r²SCAN+rVV10 run on bare Cu(111), O atom (bonded to 3 Cu of the surface) of reacted O3 (split into O2 (on Cu) and O (on Cu)), coverage 1.14 per nm² (remark: other products may be lower) finished: length of the shortest bond from oxygen to surface copper = 1.86 Å, O-Cu bond length to surface (max) = 1.87 Å, z − z(top heavy atom of the adsorbate-free surface) = 1.1 Å